Q: What does DD-r2SCAN + one-dimensional multiphonon theory with HSE06 coupling give for the point defect C_O in m-zirconia (on the O site with 4 Zr neighbours at a mean 2.21 Å, net spin 1 μB at charge -1 and 0 μB at charge -2) (remark: one charge is never the lowest (negative U); such values missed their lab check badly, and real capture can be far faster)?
A: The direct multiphonon electron capture cross-section at room temperature, charge state -1 is 3.4e-24 cm².